Relaxed structures from a DFT study of SiH3SiH2SiH2 adsorbed on Si-terminated TaSi2(10-12) precovered with 6.5 I per nm²

They can include metastable forms and reference structures, such as a clean host or a free molecule. Learned potentials proposed many of the starting structures, and made any amorphous part.

A slab (H7I10Si63Ta27), relaxed in rev-vdW-DF2 with the first 45 atoms held:
107
Lattice="14.3049 0 0 -4.6427 10.6756 0 0 0 27.5" pbc="T T F"
Si 10.787 1.638 6
Si 6.519 2.264 6.038
Si -0.298 5.197 6
Si 9.74 5.822 6.038
Si 2.923 8.755 6
Si -1.344 9.381 6.038
Si 13.721 0.529 6.488
Si 2.636 4.087 6.488
Si 5.857 7.646 6.488
Ta 8.317 0.564 6.88
Si 4.068 1.101 6.86
Ta 11.538 4.123 6.88
Si 7.289 4.66 6.86
Ta 0.454 7.681 6.88
Si 10.509 8.218 6.86
Ta 0.257 3.004 7.31
Ta 3.478 6.563 7.31
Ta 6.698 10.121 7.31
Ta 1.67 0.107 7.74
Ta 4.891 3.665 7.74
Ta 8.112 7.224 7.74
Si 9.069 3.049 7.759
Si -2.015 6.607 7.759
Si 1.205 10.166 7.759
Si 12.182 1.921 8.132
Si 1.098 5.48 8.132
Si 4.319 9.038 8.132
Si 6.761 2.045 8.581
Si 2.493 2.671 8.62
Si 9.981 5.604 8.581
Si 5.714 6.229 8.62
Si -1.103 9.162 8.581
Si 8.935 9.788 8.62
Si 9.695 0.936 9.069
Si -1.389 4.494 9.069
Si 1.831 8.053 9.069
Si 0.042 1.508 9.442
Si 3.263 5.067 9.442
Si 6.483 8.625 9.442
Ta 4.291 0.971 9.461
Ta 7.512 4.53 9.461
Ta 10.733 8.088 9.461
Ta 10.536 3.411 9.891
Ta -0.548 6.97 9.891
Ta 2.672 10.528 9.891
Ta 11.944 0.533 10.289
Si 5.059 3.451 10.306
Ta 0.86 4.097 10.305
Si 8.261 7.005 10.311
Ta 4.087 7.638 10.28
Si -2.796 10.585 10.306
Si 8.197 2.304 10.687
Si 11.403 5.86 10.698
Si 0.345 9.446 10.69
Si 2.664 2.44 11.138
Si 1.691 6.655 11.149
Si 4.91 10.207 11.146
Si 12.781 3.071 11.166
Si 9.065 9.559 11.212
Si 5.866 6.015 11.309
Si 5.724 1.321 11.724
Si 8.922 4.932 11.714
Si -2.135 8.447 11.685
Ta 3.464 4.97 11.978
Ta 6.697 8.522 11.992
Ta 0.303 1.442 12.08
Si 10.386 1.936 12.238
Si -0.704 5.483 12.18
Si 2.538 9.026 12.261
Ta 3.344 0.239 12.374
Ta 6.565 3.769 12.368
Ta 9.754 7.369 12.363
Ta 7.973 0.879 12.841
Ta 0.103 8.01 12.806
Si 12.169 0.329 12.914
Si 1.064 4.036 12.943
Ta 11.164 4.449 12.903
Si 4.313 7.398 12.905
Si 4.168 2.717 13.029
Si -3.674 9.82 13.007
Si 7.414 6.289 13.279
Si -2.247 6.775 13.496
Si 8.824 3.305 13.606
Si 1.938 6.352 13.743
Si 5.03 9.744 13.679
Si 1.003 10.339 13.735
Si 12.969 2.725 13.757
I 2.035 1.416 14.659
H 7.911 0.862 14.841
I 9.585 8.721 15.038
I 5.504 3.396 15.076
Si 8.853 1.993 15.484
I -1.019 7.728 15.47
H 10.244 1.459 15.561
I 10.865 4.782 15.717
I 7.295 6.234 15.844
I 13.232 2.022 16.249
I 2.376 5.801 16.184
I 5.031 9.22 16.166
I 0.98 10.483 16.33
Si 8.101 2.368 17.697
H 6.647 2.68 17.806
H 8.856 3.597 18.106
H 3.31 10.084 18.994
H 10.177 0.411 19.113
Si 8.711 0.674 19.208
H 8.407 1.19 20.58

A slab (H7I10Si63Ta27), relaxed in rev-vdW-DF2 with the first 45 atoms held:
107
Lattice="14.3049 0 0 -4.6427 10.6756 0 0 0 27.5" pbc="T T F"
Si 10.787 1.638 6
Si 6.519 2.264 6.038
Si -0.298 5.197 6
Si 9.74 5.822 6.038
Si 2.923 8.755 6
Si -1.344 9.381 6.038
Si 13.721 0.529 6.488
Si 2.636 4.087 6.488
Si 5.857 7.646 6.488
Ta 8.317 0.564 6.88
Si 4.068 1.101 6.86
Ta 11.538 4.123 6.88
Si 7.289 4.66 6.86
Ta 0.454 7.681 6.88
Si 10.509 8.218 6.86
Ta 0.257 3.004 7.31
Ta 3.478 6.563 7.31
Ta 6.698 10.121 7.31
Ta 1.67 0.107 7.74
Ta 4.891 3.665 7.74
Ta 8.112 7.224 7.74
Si 9.069 3.049 7.759
Si -2.015 6.607 7.759
Si 1.205 10.166 7.759
Si 12.182 1.921 8.132
Si 1.098 5.48 8.132
Si 4.319 9.038 8.132
Si 6.761 2.045 8.581
Si 2.493 2.671 8.62
Si 9.981 5.604 8.581
Si 5.714 6.229 8.62
Si -1.103 9.162 8.581
Si 8.935 9.788 8.62
Si 9.695 0.936 9.069
Si -1.389 4.494 9.069
Si 1.831 8.053 9.069
Si 0.042 1.508 9.442
Si 3.263 5.067 9.442
Si 6.483 8.625 9.442
Ta 4.291 0.971 9.461
Ta 7.512 4.53 9.461
Ta 10.733 8.088 9.461
Ta 10.536 3.411 9.891
Ta -0.548 6.97 9.891
Ta 2.672 10.528 9.891
Ta 11.955 0.513 10.309
Si 5.034 3.444 10.323
Ta 0.867 4.084 10.347
Si 8.262 7.022 10.307
Ta 4.076 7.659 10.349
Si -2.805 10.554 10.312
Si 8.172 2.288 10.695
Si 11.367 5.889 10.697
Si 0.249 9.436 10.688
Si 2.737 2.435 11.122
Si 12.801 3.077 11.146
Si 4.949 10.23 11.106
Si 5.803 5.977 11.233
Si 1.721 6.68 11.213
Si 9.189 9.577 11.174
Si 5.691 1.336 11.722
Si 8.931 4.849 11.712
Si -2.239 8.472 11.755
Ta 0.289 1.385 11.996
Ta 3.448 4.917 11.995
Si 2.363 9.003 12.035
Si 10.409 1.915 12.057
Si -0.858 5.45 12.065
Ta 6.815 8.592 12.058
Ta 3.296 0.265 12.426
Ta 6.553 3.737 12.376
Ta 9.725 7.333 12.377
Ta 7.979 0.75 12.84
Ta 11.167 4.383 12.839
Ta -0.024 7.934 12.844
Si 12.233 0.555 12.942
Si 7.396 6.218 12.988
Si 4.457 8.553 13.017
Si 1.504 3.325 13.142
Si -3.663 9.824 13.247
Si 4.162 2.748 13.315
Si 1.132 5.567 13.324
Si 8.867 3.062 13.491
Si 0.892 10.264 13.49
Si -1.107 2.953 13.703
Si -2.373 6.763 13.727
Si 5.54 10.536 13.97
H 3.079 0.6 14.369
I 3.904 6.477 14.466
I 8.364 8.496 14.622
I 6.865 4.823 15.129
Si -2.286 10.031 15.132
H -1.063 9.203 15.33
I 6.803 0.455 15.515
I 10.328 3.636 15.534
I 0.544 6.949 15.552
I 3.667 2.998 15.882
I -0.549 2.503 16.151
I -3.021 7.17 16.364
I 5.769 10.149 16.475
Si -2.893 10.627 17.357
H -4.268 10.11 17.636
H 1.784 1.407 17.671
H -0.112 9.116 17.9
Si -1.276 9.577 18.719
H -1.831 8.412 19.468
H -0.766 10.577 19.71

A slab (H7I10Si63Ta27), relaxed in rev-vdW-DF2 with the first 45 atoms held:
107
Lattice="14.3049 0 0 -4.6427 10.6756 0 0 0 27.5" pbc="T T F"
Si 10.787 1.638 6
Si 6.519 2.264 6.038
Si -0.298 5.197 6
Si 9.74 5.822 6.038
Si 2.923 8.755 6
Si -1.344 9.381 6.038
Si 13.721 0.529 6.488
Si 2.636 4.087 6.488
Si 5.857 7.646 6.488
Ta 8.317 0.564 6.88
Si 4.068 1.101 6.86
Ta 11.538 4.123 6.88
Si 7.289 4.66 6.86
Ta 0.454 7.681 6.88
Si 10.509 8.218 6.86
Ta 0.257 3.004 7.31
Ta 3.478 6.563 7.31
Ta 6.698 10.121 7.31
Ta 1.67 0.107 7.74
Ta 4.891 3.665 7.74
Ta 8.112 7.224 7.74
Si 9.069 3.049 7.759
Si -2.015 6.607 7.759
Si 1.205 10.166 7.759
Si 12.182 1.921 8.132
Si 1.098 5.48 8.132
Si 4.319 9.038 8.132
Si 6.761 2.045 8.581
Si 2.493 2.671 8.62
Si 9.981 5.604 8.581
Si 5.714 6.229 8.62
Si -1.103 9.162 8.581
Si 8.935 9.788 8.62
Si 9.695 0.936 9.069
Si -1.389 4.494 9.069
Si 1.831 8.053 9.069
Si 0.042 1.508 9.442
Si 3.263 5.067 9.442
Si 6.483 8.625 9.442
Ta 4.291 0.971 9.461
Ta 7.512 4.53 9.461
Ta 10.733 8.088 9.461
Ta 10.536 3.411 9.891
Ta -0.548 6.97 9.891
Ta 2.672 10.528 9.891
Ta 11.949 0.511 10.261
Si 5.049 3.463 10.332
Ta 0.851 4.065 10.295
Si 8.276 6.991 10.317
Ta 4.101 7.635 10.307
Si -2.793 10.572 10.341
Si 8.172 2.315 10.699
Si 11.386 5.878 10.69
Si 0.312 9.423 10.707
Si 12.756 3.078 11.123
Si 5.996 6.049 11.149
Si 4.921 10.184 11.122
Si 1.69 6.591 11.183
Si 9.109 9.534 11.216
Si 2.636 2.448 11.27
Si 5.695 1.333 11.743
Si 8.86 4.907 11.752
Si -2.188 8.45 11.786
Ta 0.193 1.386 11.951
Ta 3.557 4.997 12.046
Ta 6.716 8.52 11.982
Si 2.524 9.01 12.11
Si 10.373 1.866 12.167
Si -0.699 5.439 12.152
Ta 9.742 7.339 12.411
Ta 3.322 0.196 12.51
Ta 6.433 3.845 12.491
Ta 7.967 0.803 12.807
Ta 11.12 4.374 12.794
Ta 0.113 7.91 12.835
Si 12.195 0.346 12.856
Si 4.409 7.644 12.917
Si 0.786 3.749 12.99
H 5.122 5.133 13.139
Si -3.701 9.934 13.129
Si 4.086 2.694 13.226
Si 7.374 6.327 13.322
Si 8.766 3.147 13.513
Si -2.246 6.645 13.512
Si 0.988 10.227 13.543
Si 12.907 2.678 13.711
Si 5.367 10.122 13.735
Si 2.357 6.887 13.857
H 2.877 2.65 14.405
Si 2.523 4.259 14.437
I 9.585 8.644 15.048
I 5.662 3.416 15.322
I 2.961 0.238 15.41
I 7.075 0.207 15.511
I 10.039 4.095 15.511
I -0.846 7.276 15.554
I 6.965 6.581 15.854
I -0.874 2.185 16.132
I 5.928 10.209 16.219
I 2.967 7.312 16.347
Si 2.264 4.066 16.815
H 2.026 2.598 16.963
H 0.99 4.775 17.14
H 5.152 5.249 17.886
Si 3.92 4.594 18.404
H 4.314 3.319 19.086
H 3.282 5.494 19.414

A slab (H7I10Si63Ta27), relaxed in rev-vdW-DF2 with the first 45 atoms held:
107
Lattice="14.3049 0 0 -4.6427 10.6756 0 0 0 27.5" pbc="T T F"
Si 10.787 1.638 6
Si 6.519 2.264 6.038
Si -0.298 5.197 6
Si 9.74 5.822 6.038
Si 2.923 8.755 6
Si -1.344 9.381 6.038
Si 13.721 0.529 6.488
Si 2.636 4.087 6.488
Si 5.857 7.646 6.488
Ta 8.317 0.564 6.88
Si 4.068 1.101 6.86
Ta 11.538 4.123 6.88
Si 7.289 4.66 6.86
Ta 0.454 7.681 6.88
Si 10.509 8.218 6.86
Ta 0.257 3.004 7.31
Ta 3.478 6.563 7.31
Ta 6.698 10.121 7.31
Ta 1.67 0.107 7.74
Ta 4.891 3.665 7.74
Ta 8.112 7.224 7.74
Si 9.069 3.049 7.759
Si -2.015 6.607 7.759
Si 1.205 10.166 7.759
Si 12.182 1.921 8.132
Si 1.098 5.48 8.132
Si 4.319 9.038 8.132
Si 6.761 2.045 8.581
Si 2.493 2.671 8.62
Si 9.981 5.604 8.581
Si 5.714 6.229 8.62
Si -1.103 9.162 8.581
Si 8.935 9.788 8.62
Si 9.695 0.936 9.069
Si -1.389 4.494 9.069
Si 1.831 8.053 9.069
Si 0.042 1.508 9.442
Si 3.263 5.067 9.442
Si 6.483 8.625 9.442
Ta 4.291 0.971 9.461
Ta 7.512 4.53 9.461
Ta 10.733 8.088 9.461
Ta 10.536 3.411 9.891
Ta -0.548 6.97 9.891
Ta 2.672 10.528 9.891
Ta 11.945 0.528 10.277
Si 5.044 3.445 10.318
Ta 0.858 4.07 10.273
Si 8.268 7.019 10.311
Ta 4.097 7.656 10.307
Si -2.789 10.574 10.318
Si 8.2 2.296 10.675
Si 11.403 5.865 10.706
Si 0.332 9.444 10.682
Si 1.731 6.63 11.137
Si 2.654 2.425 11.216
Si 12.761 3.095 11.164
Si 9.107 9.577 11.216
Si 4.907 10.211 11.157
Si 5.885 6.044 11.306
Si 5.736 1.307 11.704
Si 8.941 4.96 11.686
Si -2.175 8.467 11.71
Ta 0.254 1.431 11.961
Ta 6.728 8.557 11.975
Si 10.403 1.887 12.221
Ta 3.507 4.977 12.151
Si -0.655 5.438 12.223
Si 2.519 9.016 12.161
Ta 6.59 3.778 12.334
Ta 3.375 0.191 12.436
Ta 9.758 7.392 12.374
Ta 7.977 0.908 12.844
Ta 0.082 7.993 12.784
Si 12.192 0.319 12.887
Si 1.09 3.807 12.907
Ta 11.175 4.43 12.927
Si 4.344 7.593 12.951
Si 4.188 2.582 13.073
Si -3.67 9.945 13.089
Si 7.454 6.328 13.233
Si 8.87 3.286 13.537
Si -2.263 6.761 13.48
Si 12.973 2.636 13.723
Si 1.687 6.176 13.694
Si 5.18 9.891 13.754
Si 1.165 10.213 13.755
H 4.214 5.403 13.997
H 6.362 4.276 14.167
Si 4.839 4.067 14.609
I 9.578 8.73 15.033
I 2.971 0.875 15.203
I -1.083 7.782 15.438
I 8.186 1.971 15.607
I 10.982 4.674 15.759
I 7.342 6.174 15.814
I -0.792 1.918 16.095
I 1.622 5.204 16.095
I 1.743 9.651 16.229
I 5.853 9.7 16.184
Si 4.799 4.013 16.993
H 4.167 7.178 17.139
H 6.119 3.404 17.344
H 3.739 3.023 17.352
Si 4.495 6.078 18.083
H 5.744 6.413 18.836
H 3.385 5.895 19.067

A slab (H7I10Si63Ta27), relaxed in rev-vdW-DF2 with the first 45 atoms held:
107
Lattice="14.3049 0 0 -4.6427 10.6756 0 0 0 27.5" pbc="T T F"
Si 10.787 1.638 6
Si 6.519 2.264 6.038
Si -0.298 5.197 6
Si 9.74 5.822 6.038
Si 2.923 8.755 6
Si -1.344 9.381 6.038
Si 13.721 0.529 6.488
Si 2.636 4.087 6.488
Si 5.857 7.646 6.488
Ta 8.317 0.564 6.88
Si 4.068 1.101 6.86
Ta 11.538 4.123 6.88
Si 7.289 4.66 6.86
Ta 0.454 7.681 6.88
Si 10.509 8.218 6.86
Ta 0.257 3.004 7.31
Ta 3.478 6.563 7.31
Ta 6.698 10.121 7.31
Ta 1.67 0.107 7.74
Ta 4.891 3.665 7.74
Ta 8.112 7.224 7.74
Si 9.069 3.049 7.759
Si -2.015 6.607 7.759
Si 1.205 10.166 7.759
Si 12.182 1.921 8.132
Si 1.098 5.48 8.132
Si 4.319 9.038 8.132
Si 6.761 2.045 8.581
Si 2.493 2.671 8.62
Si 9.981 5.604 8.581
Si 5.714 6.229 8.62
Si -1.103 9.162 8.581
Si 8.935 9.788 8.62
Si 9.695 0.936 9.069
Si -1.389 4.494 9.069
Si 1.831 8.053 9.069
Si 0.042 1.508 9.442
Si 3.263 5.067 9.442
Si 6.483 8.625 9.442
Ta 4.291 0.971 9.461
Ta 7.512 4.53 9.461
Ta 10.733 8.088 9.461
Ta 10.536 3.411 9.891
Ta -0.548 6.97 9.891
Ta 2.672 10.528 9.891
Ta 11.942 0.535 10.284
Si 5.052 3.427 10.323
Ta 0.871 4.08 10.301
Si 8.27 7.011 10.291
Ta 4.086 7.652 10.28
Si -2.787 10.597 10.323
Si 8.183 2.299 10.691
Si 11.416 5.859 10.69
Si 0.346 9.453 10.695
Si 1.701 6.641 11.147
Si 2.717 2.463 11.24
Si 12.787 3.079 11.164
Si 5.856 6.008 11.236
Si 9.065 9.56 11.191
Si 4.895 10.223 11.162
Si 8.931 4.934 11.713
Si -2.121 8.446 11.679
Si 5.701 1.352 11.784
Ta 3.484 4.956 12.003
Ta 6.69 8.559 11.956
Ta 0.283 1.427 12.075
Si 10.401 1.925 12.206
Si -0.688 5.473 12.189
Si 2.511 9.027 12.206
Ta 6.591 3.816 12.341
Ta 9.771 7.363 12.342
Ta 3.352 0.231 12.411
Ta 0.102 7.997 12.803
Si 12.161 0.334 12.915
Ta 7.97 0.877 12.875
Si 1.076 4.006 12.934
Ta 11.167 4.451 12.883
Si 4.297 7.44 12.898
Si 7.437 6.388 13.042
Si -3.703 9.786 13.006
Si 4.292 2.761 13.259
Si -2.249 6.765 13.488
Si 8.886 3.247 13.582
Si 1.945 6.33 13.743
Si 5.086 9.736 13.72
Si 12.945 2.725 13.757
Si 1.094 10.267 13.79
I 1.82 1.271 14.597
H 7.848 0.875 14.877
I 6.562 5.191 15.043
I 9.467 8.61 15.04
Si 8.832 1.98 15.49
I -1.063 7.724 15.472
H 10.17 1.34 15.65
I 10.663 4.848 15.712
I 4.811 2.349 15.808
I 2.365 5.626 16.145
I 5.657 9.074 16.124
I 1.726 9.597 16.233
I 13.178 2.122 16.265
Si 8.061 2.486 17.662
H 7.5 3.869 17.736
H 7.019 1.519 18.122
H 10.625 0.989 18.826
H 10.909 3.409 18.841
Si 9.943 2.295 19.065
H 9.472 2.344 20.483

A slab (I10Si60Ta27), relaxed in rev-vdW-DF2 with the first 45 atoms held:
97
Lattice="14.3049 0 0 -4.6427 10.6756 0 0 0 27.5" pbc="T T F"
Si 10.787 1.638 6
Si 6.519 2.264 6.038
Si -0.298 5.197 6
Si 9.74 5.822 6.038
Si 2.923 8.755 6
Si -1.344 9.381 6.038
Si 13.721 0.529 6.488
Si 2.636 4.087 6.488
Si 5.857 7.646 6.488
Ta 8.317 0.564 6.88
Si 4.068 1.101 6.86
Ta 11.538 4.123 6.88
Si 7.289 4.66 6.86
Ta 0.454 7.681 6.88
Si 10.509 8.218 6.86
Ta 0.257 3.004 7.31
Ta 3.478 6.563 7.31
Ta 6.698 10.121 7.31
Ta 1.67 0.107 7.74
Ta 4.891 3.665 7.74
Ta 8.112 7.224 7.74
Si 9.069 3.049 7.759
Si -2.015 6.607 7.759
Si 1.205 10.166 7.759
Si 12.182 1.921 8.132
Si 1.098 5.48 8.132
Si 4.319 9.038 8.132
Si 6.761 2.045 8.581
Si 2.493 2.671 8.62
Si 9.981 5.604 8.581
Si 5.714 6.229 8.62
Si -1.103 9.162 8.581
Si 8.935 9.788 8.62
Si 9.695 0.936 9.069
Si -1.389 4.494 9.069
Si 1.831 8.053 9.069
Si 0.042 1.508 9.442
Si 3.263 5.067 9.442
Si 6.483 8.625 9.442
Ta 4.291 0.971 9.461
Ta 7.512 4.53 9.461
Ta 10.733 8.088 9.461
Ta 10.536 3.411 9.891
Ta -0.548 6.97 9.891
Ta 2.672 10.528 9.891
Ta 11.952 0.532 10.282
Si 5.064 3.433 10.319
Ta 0.87 4.084 10.283
Si 8.28 7.021 10.31
Ta 4.09 7.65 10.279
Si -2.792 10.574 10.328
Si 8.188 2.302 10.693
Si 11.413 5.869 10.71
Si 0.33 9.456 10.697
Si 1.698 6.654 11.139
Si 12.773 3.104 11.171
Si 5.874 6.008 11.242
Si 9.12 9.589 11.249
Si 4.912 10.221 11.153
Si 2.676 2.435 11.257
Si 8.941 4.952 11.716
Si -2.158 8.482 11.721
Si 5.706 1.331 11.78
Ta 0.27 1.436 11.976
Ta 3.479 4.986 11.977
Ta 6.707 8.555 11.965
Si 10.426 1.883 12.202
Si -0.653 5.443 12.22
Si 2.537 9.009 12.176
Ta 3.387 0.224 12.426
Ta 6.599 3.805 12.364
Ta 9.777 7.39 12.392
Ta 0.108 7.998 12.806
Si 12.194 0.326 12.909
Ta 7.986 0.888 12.865
Si 1.123 3.882 12.907
Ta 11.185 4.434 12.925
Si 4.312 7.437 12.901
Si 4.244 2.821 13.105
Si 7.429 6.375 13.084
Si -3.643 9.944 13.137
Si -2.232 6.762 13.494
Si 8.925 3.217 13.551
Si 13.014 2.678 13.736
Si 1.924 6.294 13.714
Si 5.079 9.721 13.72
Si 1.174 10.218 13.783
I 3.393 1.502 15.12
I 6.571 5.076 15.094
I 9.564 8.659 15.081
I -1.019 7.695 15.48
I 8.431 1.781 15.636
I 10.845 4.732 15.761
I -0.665 2.033 16.112
I 2.417 5.606 16.113
I 5.712 9.102 16.107
I 1.648 9.73 16.298
